## BaZrO3 (barium zirconate) in No. 74, Pb substituting for Ba, sublattice concentration 1/8
HSE06 results
remark: doubtful
substitution energy E_sub: 4.6 eV

## ordered K0.6Na0.4I in No. 71, Te substituting for I (next to 4 K and 2 Na), sublattice concentration 1/15
MACE-MPA-0 (machine-learned potential) results
substitution energy E_sub: 2.1 eV

## HfScZr6 in No. 38, Nb substituting for Hf, sublattice concentration 1/4
GGA-PBEsol results
substitution energy E_sub: 0.6 eV

## C3Ge6Si5 in No. 8, P substituting for C (next to 4 Ge), sublattice concentration 1/6
AM05 results
remark: doubtful: it includes the strain energy of another functional's geometry
substitution energy E_sub: -1.5 eV

## EuNbO4 in C2/c, Hf substituting for Eu, 1 in 4
PET-OMat-S (machine-learned potential) results
substitution energy E_sub: -2.8 eV

## InPt2ScSr in No. 119, Nb substituting for Sc, sublattice concentration 1/5
GGA-PBEsol results
substitution energy E_sub: 1.8 eV

## 1T-TiSe2 in P-3m1, Au substituting for Ti, 1 in 9
r2SCAN+D3(BJ) results
substitution energy E_sub: 4.9 eV

## Al4C5Zr2 in No. 166, Bi substituting for Zr, sublattice concentration 1/6
GGA-PBEsol results
substitution energy E_sub: 6.9 eV

## N3O2Zr8 in No. 12, Sn substituting for Zr (next to 2 N and 2 O), sublattice concentration 1/16
WC results
remark: doubtful: it includes the strain energy of another functional's geometry
substitution energy E_sub: 2.4 eV

## Hf3Si2 in No. 127, Ru substituting for Hf (4-fold site), sublattice concentration 1/24
HSE06 results
substitution energy E_sub: 0.3 eV

## ScMnAsO in P4/nmm, Cd substituting for Sc, 1 in 8
r²SCAN results
remark: doubtful: it includes the strain energy of another functional's geometry
substitution energy E_sub: 4.7 eV

## hexagonal gallium telluride, Au substituting for Te, sublattice concentration 1/16
TM results
remark: doubtful: it includes the strain energy of another functional's geometry
substitution energy E_sub: 2.0 eV